DFT results

* 4H-silicon carbide, tantalum-for-silicon substitution (TaSi), 4H polytype, charge 0, spin 1/2, on the quasi-cubic site of Si, about C1 symmetry, nucleus: Si with 4 C at 1.85 to 1.89 Å, 3.18 Å from the atom with the most spin, mean of 2 alike: PBEsol on HSE06 geometries (remark: not fully relaxed; the isotropic part lacks core polarization) ²⁹Si a_iso -35.3 MHz, anisotropic ²⁹Si hyperfine constant b (A∥ = a + 2b) -1.43 MHz
* zinc-blende SiGe (space group F-43m), interstitial Co, an ordered alloy, charge +1, spin 1, about Td symmetry, nucleus: Si with 4 Ge at 2.40 Å, 4.61 Å from the atom with the most spin, mean of 12 alike: r2SCAN on HSE06 geometries (remark: the isotropic part lacks core polarization) ²⁹Si a_iso -4.53 MHz, anisotropic ²⁹Si hyperfine constant b (A∥ = a + 2b) -0.70 MHz
* silicon, lithium interstitial complexed with substitutional platinum (Li_{i}–Pt_{Si}), charge -1, spin 1, about Cs symmetry, nucleus: Si with 4 Si at 2.35 to 2.37 Å, 3.7 Å from the atom with the most spin, mean of 2 alike: r2SCAN on HSE06 geometries (remark: the ground state is unsure; sensitive to the k-mesh; rough, as it's sensitive to the k-mesh; the isotropic part lacks core polarization) ²⁹Si a_iso -20.5 MHz, anisotropic ²⁹Si hyperfine constant b (A∥ = a + 2b) -1.99 MHz
* beta-silicon nitride, titanium-for-silicon substitution complexed with antisite silicon on the nitrogen sublattice (TiSi–SiN), charge 0, spin 1/2, on the N site with 3 Si at a mean 1.73 Å, about Cs symmetry, nucleus: Si with 3 N at 1.78 to 1.79 Å, 2.5 Å from the atom with the most spin: r2SCAN on HSE06 geometries (remark: the isotropic part lacks core polarization) ²⁹Si a_iso 82.7 MHz, anisotropic ²⁹Si hyperfine constant b (A∥ = a + 2b) 2.28 MHz
* alpha-quartz silica (space group P3_221, #154), lithium interstitial complexed with an aluminum-for-silicon substitution (Li_{i}–Al_{Si}), charge -1, spin 1/2, about C1 symmetry, nucleus: Si with 4 O at 1.63 to 1.70 Å and 1 Li at 2.62 Å, 2.65 Å from the atom with the most spin: HSE (remark: this charge is never the stable one; the isotropic part lacks core polarization) ²⁹Si a_iso -99.3 MHz, anisotropic ²⁹Si hyperfine constant b (A∥ = a + 2b) -13.0 MHz
* zircon-type ZrSiO4, oxygen vacancy complexed with a lanthanum-for-zirconium substitution (VO–LaZr), charge -2, spin 1/2, about Cs symmetry, nucleus: Si with 3 O at 1.69 to 1.72 Å, 3.03 Å from the atom with the most spin: PBEsol on HSE06 geometries (remark: the isotropic part lacks core polarization) ²⁹Si a_iso -101 MHz, anisotropic ²⁹Si hyperfine constant b (A∥ = a + 2b) -6.54 MHz